| Compound | Space group | System | Theory | Result |
|---|---|---|---|---|
| Sc4Co3Ga | P4/mmm, tetragonal | - | MACE-MPA-0 (machine-learned potential) | GH 47.62 GPa; Young's modulus E in the Hill approximation 123.5 GPa; C11 182.8 GPa; C12 52.39 GPa; C13 78.59 GPa; C33 130.2 GPa |
| MnNbCo4 | F-43m | 1 + 1 superlattice | MACE-MPA-0 (machine-learned potential) | GH 75.97 GPa; Young's modulus E in the Hill approximation 197.8 GPa; maximum phonon frequency at Γ (simulation cell) 315.3 cm^-1; νH 0.302; longitudinal acoustic velocity (polycrystalline average) 5.588 km/s; polycrystalline shear wave velocity 2.975 km/s |
| ordered Zn0.5Cd0.5Se0.25Te0.75 | R3m, rhombohedral | 2 + 2 superlattice | MACE-MPA-0 (machine-learned potential) | GH 16.21 GPa; Young's modulus E in the Hill approximation 42.89 GPa; C11 65.65 GPa; C12 28.63 GPa; C13 24.83 GPa; C33 76.43 GPa |
| AgAu | Pmma | 1 + 1 superlattice | HISS | GH 34.83 GPa; Young's modulus E in the Hill approximation 94.99 GPa; νH 0.364; longitudinal acoustic velocity (polycrystalline average) 3.359 km/s; polycrystalline shear wave velocity 1.555 km/s; Debye temperature from elastic constants 200.6 K |
| ordered CdSe0.5S0.5 | P3m1, trigonal | 3 + 3 superlattice | GGA-PBEsol | GH 15.92 GPa; Young's modulus E in the Hill approximation 43.65 GPa; νH 0.371; longitudinal acoustic velocity (polycrystalline average) 3.841 km/s; polycrystalline shear wave velocity 1.739 km/s; Debye temperature from elastic constants 195.8 K |
| LaRuAl3 | Pm-3m, cubic | - | MACE-MPA-0 (machine-learned potential) | GH 52.69 GPa; Young's modulus E in the Hill approximation 133.0 GPa; C11 259.5 GPa; C12 10.34 GPa; C44 27.02 GPa; νH 0.263 |
| La2TeSO2 | C2/m | 4 + 4 superlattice | SevenNet-l3i5 (machine-learned potential) | GH 29.79 GPa; Young's modulus E in the Hill approximation 78.51 GPa; νH 0.318; longitudinal acoustic velocity (polycrystalline average) 4.306 km/s; polycrystalline shear wave velocity 2.225 km/s; Debye temperature from elastic constants 266.3 K |
| ordered AlSb0.5As0.5 | P-6m2, hexagonal | 3 + 3 superlattice | PET-OMAD-S (machine-learned potential) | GH 25.38 GPa; Young's modulus E in the Hill approximation 67.96 GPa; νH 0.339; longitudinal acoustic velocity (polycrystalline average) 4.527 km/s; polycrystalline shear wave velocity 2.234 km/s; Debye temperature from elastic constants 273.0 K |
| LaPrFe2Ge6 | Pmn21, orthorhombic | 2 + 2 superlattice | PET-OMat-S (machine-learned potential) | GH 49.35 GPa; Young's modulus E in the Hill approximation 125.7 GPa; νH 0.274; longitudinal acoustic velocity (polycrystalline average) 4.682 km/s; polycrystalline shear wave velocity 2.613 km/s; Debye temperature from elastic constants 324.6 K |
| Zr3Ta3Al2 | R32 | - | MACE-MPA-0 (machine-learned potential) | GH 50.88 GPa; Young's modulus E in the Hill approximation 134.6 GPa; C11 195.3 GPa; C12 92.52 GPa; C13 94.47 GPa; C33 182.3 GPa |
| SrIrRhB2 | P2/c, monoclinic | 2 + 2 superlattice | SevenNet-l3i5 (machine-learned potential) | GH 34.76 GPa; Young's modulus E in the Hill approximation 96.57 GPa; νH 0.389; longitudinal acoustic velocity (polycrystalline average) 4.714 km/s; polycrystalline shear wave velocity 2.007 km/s; Debye temperature from elastic constants 270.5 K |
| Ir4Co3Ni3 | P4/mmm, tetragonal | 1 + 1 superlattice | PET-OMat-S (machine-learned potential) | GH 121.7 GPa; Young's modulus E in the Hill approximation 303.5 GPa; νH 0.247; longitudinal acoustic velocity (polycrystalline average) 4.905 km/s; polycrystalline shear wave velocity 2.842 km/s; Debye temperature from elastic constants 406.1 K |